Simulation summary

PET-MAD-S 1.6 (machine-learned potential) gives ordered Mg$_{0.5}$Zn$_{0.5}$O (P$\bar{3}$m1, no. 164) (+2.4% uniaxial strain along [11-20]) a lowest zone-centre optic mode frequency (negative when imaginary) of 81.10 1/cm.